Computed values

SCAN+rVV10 predicts that ZnCuSi (F-43m) has a heat of formation of 0.11 eV per atom.
SevenNet-0 (machine-learned potential) gives ZnNiSb2 (P-3m1, no. 164) a lowest zone-center optical phonon frequency (negative if imaginary) of -30.70 cm⁻¹.
HSE06 predicts that MgAlInSe4 (Imma) has a heat of formation of -0.96 eV per atom.
PBEsol+D3(BJ) predicts that Al4As3Sb (P3m1, no. 156) has an atomic volume of 23.7 Å3/atom.
PBEsol predicts that Sc2InO (R-3m, no. 166) has a room-temperature resistivity of 14.3 micro-ohm cm.
LAK predicts that A15 V3Ir ([001], [110] shear strain component = +1.5%) has an electronic density of states near the Fermi level (within about 0.2 eV) of 0.444 states/eV per atom.
PBEsol gives AgInSe2 (P3m1, no. 156) a lowest zone-center optical phonon frequency (negative if imaginary) of 26.40 cm⁻¹.
vdW-DF2 gives MgZnSn2As4 (I-4, no. 82) an atomic volume of 29.7 Å3/atom.
PBEsol predicts that MgTl2SiTe4 (I-42m, no. 121) has an electron effective mass m* of 0.31 m_e.
PBEsol gives Cu2PdZn4 (I4/mmm, no. 139) an electronic density of states near the Fermi level (within about 0.2 eV) of 0.253 states/eV per atom.
HSE06 predicts that SrMg4S2O3 (Cm, no. 8) has a computed E_gap of 3.25 eV.
OFR2 gives Li2ZnSiSe4 (I-4, no. 82) a heat of formation of -0.89 eV per atom.